First-principles data

| Compound | Symmetry | Case | Theory | Remark | Result |
|---|---|---|---|---|---|
| TiW6 | R-3 | - | EAM (force field) | - | lowest zone-center optical phonon frequency (negative if imaginary) 120.0 cm⁻¹ |
| Y2C3N6 | C2/m | Ga substituting for C (site 1 of 2), 1 in 9 | PBEsol | - | ΔE_sub 3.38 eV |
| CePt2 | Fd-3m | Ni substituting for Pt, 1 in 16 | r2SCAN | - | electronic density of states near the Fermi level (within about 0.4 eV) 0.934 states/eV per atom; spin polarization near EF 46.98 %; net spin magnetic moment per cell 7.94 Bohr magnetons; largest single-site spin moment (m_max) 0.981 Bohr magnetons |
| Mg3MnSn2Br18 | P-1 | - | MACE-MPA-0 (machine-learned potential) | - | formation enthalpy -1.00 eV atom⁻¹ |
| ScNi2Ge3 | I4/mmm | (001) surface plane, 11.9 Å thick layer | PBEsol | - | vacuum work function 5.03 eV |
| Cs2AgCl | Cmcm | (001) surface plane, 14.6 Å thick layer | MACE-MPA-0 (machine-learned potential) | - | surface energy 0.15 J/m² |
| LiSr3NbO6 | R-3c | Na incorporated on the Li sublattice, 1 out of 4 | SevenNet-0 (machine-learned potential) | - | ΔE_sub 0.43 eV |
| gamma'-MoC | P63/mmc | - | r2SCAN | - | electronic density of states near the Fermi level (within about 0.4 eV) 0.384 states/eV per atom |
| RuCo2Al3 | P4/mmm | neutral missing Al atom (8-fold site), 24 atoms/cell | HSE06 | - | electronic density of states near the Fermi level (within about 0.4 eV) 0.318 states/eV per atom |
| In4AlP4Sb | Cm | (11-20) surface plane, 6.3 Å thick layer | PBEsol | - | CBM depth below vacuum 4.69 eV |
| Ti3CoAl8 | P2/m | - | r2SCAN | - | a 5.539 angstrom; length of lattice vector b 3.904 angstrom; lattice constant c 8.656 angstrom |
| BaWO4 | P21/m | Se incorporated on the O sublattice (site 2 of 3), 1 out of 16 | r2SCAN | - | ΔE_sub 3.33 eV |
| SnSi4Ge4C | Cm | - | HSE06 | - | formation enthalpy 0.23 eV atom⁻¹ |
| BaSrF2 | R-3m | (11-20) surface plane, 4.4 Å thick layer | r2SCAN | doubtful: the average over energy may be far from the value at the Fermi level itself, and can even change the other way | electronic density of states near the Fermi level (within about 0.2 eV) 0.420 states/eV per atom |
| Zr2Pt3NiSi4 | P-4m2 | - | PBEsol | - | electronic density of states near the Fermi level (within about 0.4 eV) 0.400 states/eV per atom |
| Hg2ZnTe3 | P3m1 | (11-20) surface plane, 6.7 Å thick layer | HSE12s | doubtful: it includes the strain energy of another functional's geometry | surface energy 0.19 J/m² |
| Ga5As4Sb | I-4 | Cd substituting for Ga (next to 4 As), 1 in 20 | HSE06 | doubtful | ΔE_sub 1.28 eV |
| SrMg2Pt | R3m | In incorporated on the Mg sublattice (site 2 of 2), In doping level: 25% | r2SCAN+SOC | - | electronic density of states near the Fermi level (within about 0.4 eV) 0.516 states/eV per atom |
| LaNiGa | P63/mmc | (11-20) surface, 6.4 Å film | r2SCAN | - | surface energy 1.26 J/m² |
| NaScP2S6 | Fdd2 | Mg substituting for Sc, 1 in 4 | optPBE-vdW | - | net spin magnetic moment per cell 0.972 Bohr magnetons; largest single-site spin moment (m_max) 0.065 Bohr magnetons |
| Li2AlPt3Pd6 | C2/m | - | r2SCAN | - | electronic density of states near the Fermi level (within about 0.4 eV) 0.731 states/eV per atom; G_Hill 53.83 GPa; E_Hill 145.9 GPa; ΔE_mix vs. P4/mmm LiPtPd2 and P4/mmm AlPtPd2 1.545 meV atom⁻¹; ν (Hill average) 0.356; aggregate compressional wave velocity VP 4.442 km/s |
| K2LiAg3V2O8 | P-4 | - | r2SCAN | doubtful: it relaxed to a cell whose proportions differ from the given one's by over 8% | formation enthalpy -1.87 eV atom⁻¹ |
| BeHgZnTe3 | Imm2 | (010) surface plane, 8.5 Å thick layer | MS1 | - | IP 4.98 eV |
| Pb3Sn2S2Se3 | R3m | Te incorporated on the S sublattice (next to 6 Pb), 1 out of 8 | r2SCAN | - | a 4.278 angstrom; lattice constant c 53.27 angstrom; mean distance between the dopant and its 6 nearest neighbours 3.165 angstrom; volumetric strain based on volume per atom 2.144 % |
| Hf2Au2In | P42/mnm | - | MACE-MPA-0 (machine-learned potential) | - | V/N 20.3 Å³ per atom |
| YSeF | P4/nmm | neutral Y vacancy, 24-atom cell, from the pure elements | r2SCAN+rVV10 | - | formation energy E_f 8.72 eV |
| kesterite Cu2ZnGeS4 | - | Pd incorporated on the Zn sublattice, 1 out of 5 | r2SCAN | - | a 5.287 angstrom; lattice constant c 10.63 angstrom; mean distance between the dopant and its 4 nearest neighbours 2.383 angstrom; volumetric strain based on volume per atom 0.255 % |
| Ru2NiCu | P4/mmm | (110) surface plane, 9.0 Å thick layer | HSE06 | - | vacuum work function 4.61 eV |
| MgCd2STe2 | Cm | I incorporated on the Te sublattice (next to 2 Cd and 2 Mg), 1 out of 12 | SevenNet-0+D3(BJ) (machine-learned potential) | - | ΔE_sub -0.67 eV |
| Zr4VIrGa2 | I4/mmm | - | r2SCAN | - | formation enthalpy -0.50 eV atom⁻¹ |
| GdB2 | - | (11-20) film, about 8 Å thick, with Y for the outermost Gd | PBEsol | - | vacuum work function 3.07 eV |
| Co2Ge | Pnma | (100) surface plane, 4.9 Å thick layer | HSE06 | doubtful | spin polarization near EF 18.70 % |